Relaxed structures from a DFT study of Ruddlesden-Popper Sr4Ti3O10 with 2 La for Sr and 2 Na for Sr in 2 formula units; lowest arrangement found, stress-free

They can include metastable forms, forms that only their symmetry keeps from distorting, and reference structures, such as a clean host or a free molecule. Many lattices were held, and may come from another functional. Learned potentials proposed many of the starting structures, and made any amorphous part.

A crystal, started in the Ruddlesden–Popper n = 3 structure (2 La, 2 Na, 20 O, 4 Sr and 6 Ti atoms), loosely relaxed in PBEsol with the lattice free:
34
Lattice="3.8403 3.8445 -0.0026 3.8483 -3.8525 0.002 -1.9191 -1.914 -14.1597" pbc="T T T"
O 2.261 -3.817 -14.1
O 1.59 0.033 -14.021
O -0.004 -2.176 -13.912
La 3.823 -3.815 -12.156
O 2.135 -1.948 -12.199
O 5.544 -1.871 -12.186
La 3.829 -0.033 -12.19
O -0.018 -1.746 -10.481
O 2.143 0 -10.352
O 1.658 -3.851 -10.284
O 3.831 -2.161 -10.114
Ti 1.901 -1.93 -10.07
Ti 5.746 -1.935 -10.099
O 1.76 -1.861 -8.28
Na -0.014 -0.073 -8.305
Sr 3.818 -0.016 -8.35
O 2.053 1.924 -8.271
O 3.773 -3.785 -5.956
O 3.891 -0.048 -5.96
Na 1.912 -1.943 -5.841
Sr 5.766 -1.915 -5.805
Ti 3.837 -3.836 -4.163
Ti 3.834 -0.001 -4.127
O 1.915 0.059 -3.99
O 3.84 1.928 -3.966
O 3.836 -1.915 -3.877
O 5.755 -0.041 -3.85
Sr 1.909 -1.91 -2.172
Sr 5.763 -1.92 -2.106
O 0.096 -0.038 -1.896
O 3.726 0.033 -1.903
Ti 3.827 -3.839 -0.077
Ti 3.841 0.007 -0.07
O 5.76 0.389 -0.083

A crystal, started in the Ruddlesden–Popper n = 3 structure (LaNaSr2Ti3O10), loosely relaxed in PBEsol with the lattice free:
{"group": "P-1", "cell": {"a": 5.449, "b": 5.453, "c": 14.331, "alpha": 90.03, "beta": 100.78, "gamma": 90.07}, "sites": [["La", "2i", 0.4192, 0.5105, 0.8557], ["Na", "2i", 0.2153, 0.9933, 0.4128], ["O", "2i", 0.046, 0.4759, 0.1363], ["O", "2i", 0.0978, 0.7603, 0.7159], ["O", "2i", 0.1305, 0.2698, 0.73], ["O", "2i", 0.2083, 0.21, 0.9975], ["O", "2i", 0.2167, 0.5223, 0.4181], ["O", "2i", 0.3038, 0.021, 0.5823], ["O", "2i", 0.3068, 0.6989, 0.0119], ["O", "2i", 0.3809, 0.7495, 0.264], ["O", "2i", 0.4056, 0.2649, 0.2752], ["O", "2i", 0.4173, 0.9685, 0.8641], ["Sr", "2i", 0.0757, 0.9974, 0.1453], ["Sr", "2i", 0.2948, 0.5017, 0.5901], ["Ti", "1c", 0, 0.5, 0], ["Ti", "1d", 0.5, 0, 0], ["Ti", "2i", 0.1463, 0.4974, 0.288], ["Ti", "2i", 0.3527, 0.0046, 0.7097]]}

A crystal, started in the Ruddlesden–Popper n = 3 structure (LaNaSr2Ti3O10), loosely relaxed in PBEsol with the lattice free:
{"group": "P2_1", "cell": {"a": 5.436, "b": 5.452, "c": 14.355, "beta": 100.78}, "sites": [["La", "2a", 0.3277, 0.0065, 0.6447], ["Na", "2a", 0.0404, 0.0038, 0.0871], ["O", "2a", 0.0384, 0.475, 0.0822], ["O", "2a", 0.0562, 0.7964, 0.5094], ["O", "2a", 0.1313, 0.7423, 0.7676], ["O", "2a", 0.1596, 0.2284, 0.7772], ["O", "2a", 0.1873, 0.5173, 0.3642], ["O", "2a", 0.3188, 0.4664, 0.6365], ["O", "2a", 0.3486, 0.7568, 0.2189], ["O", "2a", 0.3831, 0.2658, 0.2323], ["O", "2a", 0.4483, 0.1957, 0.4961], ["O", "2a", 0.4541, 0.5144, 0.9181], ["Sr", "2a", 0.1732, 0.9983, 0.3546], ["Sr", "2a", 0.4581, 0.9972, 0.9101], ["Ti", "2a", 0.1018, 0.4973, 0.2094], ["Ti", "2a", 0.2513, 0.5024, 0.4994], ["Ti", "2a", 0.3958, 0.4994, 0.7879]]}

A crystal, started in the Ruddlesden–Popper n = 3 structure (2 La, 2 Na, 20 O, 4 Sr and 6 Ti atoms), loosely relaxed in PBEsol with the lattice free:
34
Lattice="3.8537 3.8468 0.0076 3.863 -3.856 0.0049 -1.9493 -1.9282 -14.066" pbc="T T T"
O -0.006 -1.67 -14.044
O 2.314 -0.058 -13.933
O 1.935 -2.167 -12.185
O 5.715 -1.806 -12.167
La 3.919 -0.06 -12.065
Sr 0.007 -0.046 -12.047
O 1.921 -0.051 -10.383
O 0.008 -2.107 -10.301
O 3.869 -1.851 -10.216
O 2.005 -3.908 -10.093
Ti 1.941 -1.973 -10.009
Ti 1.943 1.87 -10.041
Na 0.052 -0.057 -8.29
Sr 3.861 -0.055 -8.326
O 1.867 -1.851 -8.219
O 1.956 1.747 -8.207
O 3.798 -3.794 -5.908
O 3.92 -0.162 -5.909
Na 1.953 -1.995 -5.838
Sr 1.897 1.858 -5.787
Ti -0.026 -0.052 -4.122
Ti 3.843 -0.063 -4.077
O 3.759 1.865 -4.004
O 1.919 -0.132 -3.928
O 5.775 0.012 -3.813
O 3.899 -1.983 -3.747
La 1.86 -1.978 -2.099
Sr 1.908 1.863 -2.037
O 0.093 -0.234 -1.944
O 3.852 0.119 -1.949
O 3.478 -1.982 -0.214
O 5.803 -0.365 -0.06
Ti 3.856 -0.054 -0.022
Ti 3.853 3.794 -0.034

A crystal, started in the Ruddlesden–Popper n = 3 structure (LaNaSr2Ti3O10), relaxed in PBEsol with the lattice free:
{"group": "Pc", "cell": {"a": 14.327, "b": 5.454, "c": 5.441, "beta": 100.81}, "sites": [["La", "2a", 0.8552, 0.2556, 0.9294], ["Na", "2a", 0.5909, 0.241, 0.8001], ["O", "2a", 0.0043, 0.451, 0.8101], ["O", "2a", 0.138, 0.2308, 0.5752], ["O", "2a", 0.2751, 0.492, 0.3878], ["O", "2a", 0.284, 0.0086, 0.9088], ["O", "2a", 0.4204, 0.2654, 0.7171], ["O", "2a", 0.5833, 0.2197, 0.3012], ["O", "2a", 0.7238, 0.4837, 0.1002], ["O", "2a", 0.7399, 0.0117, 0.6361], ["O", "2a", 0.8651, 0.2837, 0.4429], ["O", "2a", 0.9899, 0.0463, 0.2074], ["Sr", "2a", 0.1453, 0.2483, 0.0833], ["Sr", "2a", 0.4134, 0.2509, 0.2159], ["Ti", "2a", 0.003, 0.2519, 0.5074], ["Ti", "2a", 0.2877, 0.2508, 0.6531], ["Ti", "2a", 0.7088, 0.2492, 0.359]]}

A crystal, started in the Ruddlesden–Popper n = 3 structure (LaNaSr2Ti3O10), relaxed in r2SCAN+rVV10 with the lattice free:
{"group": "Pc", "cell": {"a": 14.36, "b": 5.459, "c": 5.449, "beta": 100.82}, "sites": [["La", "2a", 0.8552, 0.2542, 0.9323], ["Na", "2a", 0.5911, 0.2391, 0.7996], ["O", "2a", 0.0036, 0.4534, 0.8064], ["O", "2a", 0.1383, 0.2347, 0.5753], ["O", "2a", 0.2765, 0.4946, 0.3908], ["O", "2a", 0.2833, 0.0059, 0.9055], ["O", "2a", 0.4207, 0.2615, 0.7174], ["O", "2a", 0.5829, 0.2204, 0.3016], ["O", "2a", 0.7231, 0.4799, 0.0963], ["O", "2a", 0.7376, 0.0159, 0.6395], ["O", "2a", 0.8651, 0.2784, 0.4409], ["O", "2a", 0.9916, 0.0443, 0.2094], ["Sr", "2a", 0.1457, 0.249, 0.0834], ["Sr", "2a", 0.414, 0.2503, 0.2152], ["Ti", "2a", 0.0036, 0.2515, 0.5094], ["Ti", "2a", 0.2883, 0.2505, 0.6528], ["Ti", "2a", 0.7077, 0.2494, 0.3592]]}

A crystal, started in the Ruddlesden–Popper n = 3 structure (LaNaSr2Ti3O10), relaxed in LDA with the lattice free:
{"group": "Pc", "cell": {"a": 14.187, "b": 5.404, "c": 5.389, "beta": 100.82}, "sites": [["La", "2a", 0.8549, 0.255, 0.9302], ["Na", "2a", 0.59, 0.2377, 0.7999], ["O", "2a", 0.004, 0.45, 0.8104], ["O", "2a", 0.1387, 0.2322, 0.5756], ["O", "2a", 0.2754, 0.4918, 0.3879], ["O", "2a", 0.2838, 0.0089, 0.9092], ["O", "2a", 0.4213, 0.265, 0.7177], ["O", "2a", 0.5824, 0.2164, 0.301], ["O", "2a", 0.7236, 0.4835, 0.0996], ["O", "2a", 0.7394, 0.0118, 0.6357], ["O", "2a", 0.8648, 0.2808, 0.4415], ["O", "2a", 0.991, 0.0473, 0.2063], ["Sr", "2a", 0.1458, 0.2484, 0.0836], ["Sr", "2a", 0.4135, 0.2509, 0.2159], ["Ti", "2a", 0.0033, 0.2515, 0.5083], ["Ti", "2a", 0.288, 0.2508, 0.6531], ["Ti", "2a", 0.7083, 0.249, 0.359]]}
